- amorphous Si3N4 surface with 4.3 NH2 nm⁻² and 4.3 NH nm⁻², reaction [C2H3O2]* + MoOF4 → F* + [C2H3O2]MoOF3 at a full inhibitor layer of acetic acid (bound by AcOH + NH2* → C2H3O2* + NH3; 4.3 per nm²), simulation cell cross-section 1.16 nm²: HSE06-D3(BJ)//r2SCAN+rVV10 (remark: not checked against measurements; a higher saddle may lie on the way; an unconfirmed saddle; its edge-sharing tetrahedra may be unusually reactive; its electronic state is in doubt; one patch of a glass that a learned potential made; the slab has a lower form) transition-state energy (relative to the separated reactants) 0.97 eV, activation barrier (from the adsorbed state) 2.19 eV